LC-ωPBE-D3(BJ)/SMD//B3LYP-D4 run on the aqueous oxidation of the Si-H bond of SiH(SiH3)(OH)-H (a cluster model of silicon) by HO2⁻, 3 further explicit waters, etchant at 1 mol/L, multistep oxidation (remark: this method missed its lab check) finished: relative Gibbs energy of the pre-reactive complex (25 °C, separated reactants as zero) = -6.3 kJ mol⁻¹, Gibbs free energy change at 25 °C from the separated reactants to transition state 1 (Si-O bond-forming step) = 22.1 kJ mol⁻¹, relative Gibbs energy of the intermediate adduct (25 °C, separated reactants taken as zero) = -1.1 kJ mol⁻¹, Gibbs free energy of TS2 (H–O formation, Si–H and O–O cleavage, H transfer) relative to the separated reactants at 25 °C = 76.9 kJ mol⁻¹, free energy of the product complex with respect to the isolated reactants at 25 °C = -439.3 kJ mol⁻¹
DLPNO-CCSD(T)/CBS//B3LYP-D4 plus ωB97M-V/SMD solvation run on the aqueous cleavage of the Si-O bond of Si(OH)F2-OSiH3 (a cluster model of SiO2) by OH⁻, 2 further explicit waters, etchant at 1 mol/L, associative path (remark: this method missed its lab check) finished: relative Gibbs energy of the pre-reactive complex (25 °C, separated reactants as zero) = -47.7 kJ mol⁻¹, Gibbs energy change at 25 °C on going from the separated reactants to transition state 1 (Si-O formation accompanied by 2 H transfers) = 11.3 kJ mol⁻¹, relative Gibbs energy of the intermediate adduct (25 °C, separated reactants taken as zero) = -65.2 kJ mol⁻¹, Gibbs energy of the Si–O cleavage transition state (TS2) at 25 °C measured from the reactants at infinite separation = -11.3 kJ mol⁻¹, free energy of the product complex with respect to the isolated reactants at 25 °C = -53.8 kJ mol⁻¹
LC-ωPBE-D3(BJ)/SMD//B3LYP-D4 run on oxidation of the In–P bond in In(OH)2(H2O)-PH2 (a cluster model of InP) by aqueous H2O2 in the presence of H3O⁺, 3 additional explicit water molecules, 1 M preassociated etchant, stepwise oxidation (remark: this method missed its lab check; includes the metal's uptake of water; the metal may hold too few waters) finished: relative Gibbs energy of the pre-reactive complex (25 °C, separated reactants as zero) = -56.4 kJ mol⁻¹, Gibbs energy of the third transition state relative to the separated reactants (In-O forms and In-P breaks, 25 °C) = -341.6 kJ/mol
PBE0-D3(BJ)/SMD//B3LYP-D4 run on breaking of the Sn-O bond in a cluster model of SnO2, SnF3-OSn(OH)3, on reaction with H3PO4 in the aqueous phase, pathway with the entering group first bound to the metal, at 1 M etchant with 3 more explicit waters (remark: this method missed its lab check; includes the metal's uptake of water; the metal may hold too few waters; forms with a further bridge, which can be much lower, were left out) finished: relative Gibbs energy of the pre-reactive complex (25 °C, separated reactants as zero) = -134.8 kJ mol⁻¹, Gibbs free energy of the intermediate (bond intact, new non-water ligand on the metal) relative to the separated reactants at 25 °C = -165.8 kJ mol⁻¹, free energy of the product complex with respect to the isolated reactants at 25 °C = -138.9 kJ mol⁻¹